First-principles data

AgCo3CrSe5 [R3m]
functional: DFT (r2SCAN)
computed E_gap: 0.00 eV